First-principles data

formula & space group & system & functional & remark & result \\
\hline
clean Si(001)-2×1 & - & band of the Si-H stretch of SiH bonded to three Si (one mode per cell) at the reacting site after the step SbH3(g) → SbH2* + H* (at the two atoms of one dimer (bare Si and bare Si)), 2.4 nm² cell & PBEsol & the product may have lower forms & bond length averaged over the stretching bonds 1.505 Å \\
hydroxylated (-111) face of monoclinic-phase HfO2 bearing 2.3 terminal and 2.3 bridging OH groups per square nanometer & - & N atom (in C10H31N5Ta; bonded to H, 2 C and Ta; donating an H bond to O) of reacted Ta(NMe2)5 (turned into C10H31N5Ta (with H from the slab, on Hf and O)), areal coverage of 0.76 per square nanometer & r²SCAN on r²SCAN+rVV10 geometries & other products may be lower & N Bader charge (ground state) -1.19 e; Q_Bader of N (final state, incl. core-hole charge) -1.20 e; screening electrons gained by the adsorbate with the core hole (Bader count, which overstates charge transfer) 0.09 \\
Mn single atom on suspended monolayer h-BN with a single V_B defect & - & - & r²SCAN+rVV10 & not checked against measurements; leaving the opening costs more & penetration barrier through the sheet from the landing site 0.66 eV \\
tetragonal ScNi2Si2 & I4/mmm, #139 & r²SCAN geometry & r²SCAN + Boltzmann transport with a constant mean free path & this method missed its lab check & n_H(295 K) from the magnitude of the mean Hall coefficient 9.75 ×10²² cm⁻³; Hall mobility at 295 K normalized to a 1 nm mean free path 0.701 cm²/(V s) \\